Pt2 Sn1 Y1 (space group P21/m, No. 11); DFT-r2SCAN; interband ε2 (0.5 eV) 56; interband ε2 (0.75 eV) 45; interband ε2 (1 eV) 38; interband ε2 (1.25 eV) 32; interband ε2 (1.5 eV) 25; interband ε2 (2 eV) 19
Au6 Ca1 Zn4 (space group P-6m2, No. 187); DFT-r2SCAN; mean Bader basin volume (Ca) 14.2 Å³; mean Bader basin volume (Au) 22.1 Å³; mean Bader basin volume (Zn) 12.5 Å³
Cl1 Cr1 Gd8 Te13 (space group Cmc21, No. 36); r²SCAN+rVV10; sizes of spin moments (with spin-orbit coupling, Gd) 7.02 μB; sizes of spin moments (with spin-orbit coupling, Cr) 3.10 μB
Cl6 Pu1 Ti1 Tl1 (space group C2/c, No. 15); r²SCAN+U+rVV10; magnetisation 0.30 T
Rb3MgF6 (space group I4/m); DFT-r2SCAN; formation energy -2.9 eV/atom
MgVSn4 (space group I4/mcm); DFT-r2SCAN; nearest neighbours (Mg–V) 2.90 Å; nearest neighbours (V–Sn) 2.91 Å
Ca4 Pd3 Sb8 (space group P-4m2, No. 115); r²SCAN+rVV10; reflectance (450 nm) 53 %; reflectance (550 nm) 70 %; reflectance (633 nm) 75 %; reflectance (650 nm) 75 %
Br4 Cs2 Pt1 (space group P4/mmm, No. 123); r²SCAN+rVV10 shifted to the HSE06 gap; onset of direct absorption at 1 per μm 4.33 eV; computed onset above band gap 1.27 eV; onset of direct absorption at 10 per μm 4.73 eV; direct absorption at 589 nm 0.00 per μm; efficiency of an ideal solar cell 0.5 μm thick by direct absorption 0.2 %
Ni5 S1 Sn1 (space group P4/mmm, No. 123); DFT-r2SCAN; absorption of a small sphere in water (400 to 700 nm) 22 μm²/μm³; absorption of a small sphere in water (700 to 1350 nm) 5.2 μm²/μm³
Rh1 S4 Y5 (space group I4/mmm, No. 139); DFT-r2SCAN; electrons per atom (filled shells, Y 4d) 2.1; electrons per atom (filled shells, Rh 4d) 8.5; band centre from the Fermi level (filled shells, Rh 4d) -2.50 eV; electrons per atom (filled shells, S 3p) 4.7; band centre from the Fermi level (filled shells, S 3p) -5.37 eV
Mg3 Sn3 Zn1 (space group Cmmm, No. 65); DFT-r2SCAN; permittivity at 633 nm (ε1) -19; permittivity at 633 nm (ε2) 12
CrPSe3 (space group Pnma); r²SCAN+rVV10; energy above hull 58 meV/atom; cohesive energy 3.49 eV/atom; density 4.75 g/cm³
Cu1 Ni2 S4 (space group Cmmm, No. 65); DFT-r2SCAN; nearest neighbours (Cu–S) 2.23 Å; nearest neighbours (Ni–S) 2.23 Å
Pd2 Sn1 Te3 (space group P-3m1, No. 164); r²SCAN+rVV10; bulk modulus 62 GPa
B6 Ba2 Eu1 O12 (space group R-3, No. 148); DFT-r2SCAN; mean Bader charge (Ba) 1.68 e; mean Bader charge (Eu) 1.67 e; mean Bader charge (B) 2.41 e; mean Bader charge (O) -1.62 e
Pd5CuP (space group P4/mmm); DFT-r2SCAN; field gradient Vzz (Cu) 0.73 ×10²¹ V/m²; field gradient's asymmetry (Cu) 0.00; quadrupole coupling size (Cu) 3.88 MHz; highest NQR line (Cu) 1.94 MHz; field gradient Vzz (P) 0.65 ×10²¹ V/m²; field gradient's asymmetry (P) 0.00